Simulation summary

Within r2SCAN on rescaled PBEsol geometries, a free-standing 0.48 nm diameter [100] nanowire of Ni in Fm-3m (6 atoms per repeat) is found to have a largest atomic magnetic moment of 0.91 μB, a lowest atomic magnetic moment (negative if opposed to the largest) of 0.81 μB and a net sum of the atomic magnetic moments (per 6-atom cell) of 5.26 μB. A free-standing 1.56 nm diameter [2-1-10] nanowire of TaN in P-6m2 (52 atoms per repeat, as Ta26N26) was studied in RPBE on rescaled r2SCAN geometries, where its largest atomic magnetic moment equals 0.34 μB, its lowest atomic magnetic moment (negative if opposed to the largest) equals -0.01 μB and its net sum of the atomic magnetic moments (per 52-atom cell) equals 1.57 μB. Within r2SCAN, decohesion at a (111) layer of rhenium atoms substituting for rhodium in rhodium in Fm-3m, #225 (4.0 Re per nm² or 1 per 4 primitive cells of the plane, neutral cell, cut between atomic planes 2.19 Å apart) (remark: r2SCAN probably overstates the clean faces' magnetism) is found to have a largest atomic magnetic moment (at a rigid opening of 1.4 Å) of 0.39 μB, a largest atomic magnetic moment (at a rigid opening of 2.2 Å) of 0.47 μB and a largest atomic magnetic moment (rigidly separated, far apart) of 0.44 μB.